Computed values

formula	space group	system	method	result
SrLa₂Rh₉	R3̄m, #166	neutral Rh vacancy (V_Rh) (site 3 of 3), 36-site supercell, all Δμ = 0 relative to the elemental phases	PBEsol	E_form 1.70 eV
Mg₅Sb	Cmmm, #65	-	LDA	calculated VBM–CBM gap 0.00 eV
YH₂Cl	P6/mmm, #191	(112̄0) surface, 15.2 Å slab	HSE06	calculated VBM–CBM gap 1.93 eV
Ca₃Mg₂In₂	-	(001) slab, ≈10-Å-thick layer with the outermost Ca substituted by Li, indices in the ordered crystal's lattice basis	HSEsol	calculated VBM–CBM gap 0.00 eV